DFT results

With SevenNet-0 (machine-learned potential), we obtain for CaScInO4 (Cmc21) a ΔE_f of -2.7 eV atom⁻¹.

Calculations on a neutral N vacancy (site 9 of 9) in BiN9 (P-1) (40-atom cell) with DD-PBE0 yield a computed maximum gap around the Fermi energy of 2.050 eV, a computed E_LUMO − E_HOMO of 1.396 eV, a net spin magnetic moment per cell of 1 μB and a largest on-site spin moment of 0.194 μB.

Calculations on Ag2SnS2Se (Cmc21) with PET-MAD-S 1.6 (machine-learned potential) yield a ΔE_f of -0.3 eV atom⁻¹.

With r2SCAN, we obtain for Sr2ScBiO6(010) (P21/c) (11.6 Å film) a surface formation energy of 1.3 J/m^2.

Calculations on InSbSe2(10-10) (R-3m) (7.2 Å film) with HSE12s yield a computed E_g of 0.8 eV.

With BEEF-vdW, we obtain for CrV2MoN4 (P3m1) (remark: doubtful: it includes the strain energy of another functional's geometry) a ΔE_f of -0.7 eV atom⁻¹.

With GW (G₀W₀@r²SCAN), we obtain for Te substituting for Cl in CdBiS2Cl (C2/m) (1 in 6) (remark: doubtful) a computed maximum gap around the Fermi energy of 1.141 eV.

With PBEsol, we obtain for Y3Zn2Al3 (Cmcm) a near-Fermi-level density of states (DOS, window half-width ≈ 0.4 eV) of 0.703 states/eV per atom.